DFT results

PBEsol on HSE06 geometries run on B4 zinc(II) oxide, S-vacancy pair (S_O–V_O), charge +1, spin 1/2, about Cs symmetry, nucleus: Zn with 3 O at 1.93 to 1.94 Å, 3.07 Å from the atom with the most spin, mean of 2 alike (remark: this charge is never the stable one; the isotropic part lacks core polarization) finished: a_iso(⁶⁷Zn) = 72.5 MHz, ⁶⁷Zn anisotropic hyperfine constant b (A∥ = a + 2b) = 5.57 MHz